Simulation summary

Formula, Symmetry, Theory, Calculated E_g [eV]
elpasolite Rb2NaYF6, Fm-3m, DD-r2SCANH with spin-orbit coupling, 12.54